{"formula": "reaction MoH2Cp2(g) + 7 CH3OH(g) → Mo(s) + 7 CO(g) + 10 CH4(g)", "xc": "CCSD(T) with measured sublimation enthalpies", "reaction enthalpy at 298 K [eV]": -4.12}
{"formula": "reaction Ru(CH3)Cp(CO)2(g) + 6 (CH3)2NNH2(g) → Ru(s) + 6 CH3NCH2(g) + 6 HCN(g) + 2 CO(g) + 10 H2(g)", "xc": "ωB97M(2) with measured sublimation enthalpies", "remark": "the same calculation in ωB97M-V missed its lab check", "reaction enthalpy at 298 K [eV]": 8.85}